{"compound": "Mo2C", "space_group": "Pnnm", "system": "(010) surface, 5.2 Å film", "method": "DFT-PBEsol", "surface energy per unit area [J/m2]": 3.36}
{"compound": "AlGa3Ag", "space_group": "No. 186", "method": "rev-vdW-DF2", "remark": "doubtful", "D(E) averaged from about 0.4 eV below to about 0.4 eV above E_F [states/eV per atom]": 0.341}
{"compound": "FeNbGe", "space_group": "No. 62", "system": "(010) surface, d_slab = 7.6 Å", "method": "r2SCAN+rVV10", "D(E) averaged from about 0.2 eV below to about 0.2 eV above E_F [states/eV per atom]": 0.579, "spin polarisation near the Fermi level [%]": -2.24, "largest single-site spin moment (m_max) [μB]": 2.981}
{"compound": "SrHN", "space_group": "No. 107", "system": "(110) surface, d_slab = 10.6 Å", "method": "optB88-vdW", "computed minimum vertical band gap [eV]": 1.022}
{"compound": "Ni6CoGe4", "space_group": "No. 156", "system": "neutral V_Ge (next to 10 Ni), supercell size: 33 atoms, reference: pure elements", "method": "DFT-PBEsol", "defect formation energy [eV]": 1.57}
{"compound": "ordered Cd0.25Zn0.75O", "space_group": "No. 121", "method": "DFT-r2SCAN", "formation energy from the elements [eV/atom]": -1.50}
{"compound": "AlAuTi", "space_group": "No. 187", "system": "(11-20) surface, d_slab = 8.7 Å", "method": "DFT-r2SCAN", "mean nearest-neighbour distance [Å]": 2.633, "film thickness (nucleus to nucleus) [Å]": 6.892, "shortest interatomic distance [Å]": 2.476}
{"compound": "PtLa4", "space_group": "No. 87", "method": "DFT-HSE06", "D(E) averaged from about 0.4 eV below to about 0.4 eV above E_F [states/eV per atom]": 1.031}
{"compound": "SnZnAgZr", "space_group": "No. 47", "method": "DFT (LDA)", "D(E) averaged from about 0.4 eV below to about 0.4 eV above E_F [states/eV per atom]": 0.369}
{"compound": "CuTi2H2", "space_group": "No. 139", "system": "(100) surface, d_slab = 6.2 Å", "method": "DFT-r2SCAN", "surface energy per unit area [J/m2]": 1.87}
{"compound": "Rh6FeNb", "space_group": "No. 123", "system": "neutral Fe_Nb, supercell size: 32 atoms, reference: pure elements", "method": "DFT-r2SCAN", "defect formation energy [eV]": 2.06}
{"compound": "Cr5MgTeSe7", "space_group": "No. 160", "method": "DFT-HSE06", "largest single-site spin moment (m_max) [μB]": 3.654}
{"compound": "MoTaN", "space_group": "No. 129", "system": "Sb_Ta, 1-in-8 replacement", "method": "rMS-RPBEl", "remark": "doubtful: it includes the strain energy of another functional's geometry", "ΔE_sub [eV]": 4.62}
{"compound": "AlScAs2S8", "space_group": "No. 81", "method": "MVS", "remark": "doubtful", "hole effective mass (harmonic mean over directions) [m₀]": 5.660}
{"compound": "ZnMg5O6", "space_group": "No. 47", "system": "N_O (site 3 of 4), 1-in-24 replacement", "method": "PBEsol+SOC", "net spin magnetic moment per cell [μB]": 0.999, "largest single-site spin moment (m_max) [μB]": 0.314, "maximum on-site orbital magnetic moment (absolute value) [μB]": 0.010}
{"compound": "cubic perovskite strontium ferrate(IV)", "space_group": "No. 221", "method": "MVS", "largest single-site spin moment (m_max) [μB]": 3.450, "expt.": "ordered moment = 2.7 μB (cubic perovskite, for Fe, 77 K, stoichiometric, helical order)"}